DFT results

We ran MN12-SX on KTlTeSe4 [Cm] and found that its calculated smallest valence-to-conduction band gap at the same k-point is 1.694 eV.